[r2SCAN+rVV10] CsGeIBr2 (Cmcm): conduction-band density of states effective mass = 0.39 mₑ, effective electron mass m_n* in the direction of lowest mass = 0.05 mₑ, electron effective mass in the heaviest direction = 1.29 mₑ, vertical energy gap from the conduction band edge to the next band up = 0.42 eV, valence-band DOS effective mass = 0.12 mₑ, smallest principal effective mass of holes = 0.06 mₑ
[r2SCAN+D4] trigonal Ge2SeCl2 (P-3m1, no. 164): conduction-band density of states effective mass = 0.60 mₑ, minimum CB to CB+1 separation ΔE_min around the CBM = 0.67 eV, effective electron mass m_n* in the direction of lowest mass = 0.23 mₑ, electron effective mass in the heaviest direction = 7.35 mₑ, vertical energy gap from the conduction band edge to the next band up = 0.82 eV, valence-band DOS effective mass = 0.77 mₑ
[r2SCAN+rVV10] orthorhombic Zr2N2ICl (Pmmn, no. 59): conduction-band density of states effective mass = 1.38 mₑ, effective electron mass m_n* in the direction of lowest mass = 0.33 mₑ, vertical energy gap from the conduction band edge to the next band up = 0.00 eV, valence-band DOS effective mass = 1.71 mₑ, smallest principal effective mass of holes = 0.18 mₑ, separation ΔE between the top valence band and the next lower band at the hole band edge = 0.24 eV
[r2SCAN] double perovskite Cs2NaSbCl6 (Fm-3m): conduction-band density of states effective mass = 1.629 mₑ, effective electron mass m_n* in the direction of lowest mass = 0.641 mₑ, electron effective mass in the heaviest direction = 0.641 mₑ, vertical energy gap from the conduction band edge to the next band up = 0.97 eV, valence-band DOS effective mass = 8.812 mₑ, smallest principal effective mass of holes = 2.694 mₑ